DFT results

Q: What does r2SCAN give for Sc6MnNi (Amm2) (no spin)?
A: The average volume per atom is 20.3 Å³ per atom.

Q: What does r2SCAN give for RuAl2Si (P4/nmm)?
A: The average volume per atom is 13.9 Å³ per atom.

Q: What does r2SCAN give for zinc-blende SnSi?
A: The average volume per atom is 27.2 Å³ per atom.

Q: What does r2SCAN give for Ca3Ru (R-3c)?
A: The average volume per atom is 35.1 Å³ per atom.